Simulation summary

uncovered (111) face of rhodium, surface Rh atom (bonded to 9 Rh, and to S of the adsorbate; 0.1 Å above the adsorbate-free surface's top heavy atom; one of 3 alike) beside reacted SOCl2 (split into OS (on Rh) and 2 × Cl (on Rh)), areal coverage of 1.01 per square nanometer
functional: r2SCAN+rVV10
remark: other products may be lower
shortest Rh-Rh bond distance: 2.66 Å
largest bonded Rh–Rh distance: 2.79 Å
Rh–S bond length to the adsorbate: 2.19 Å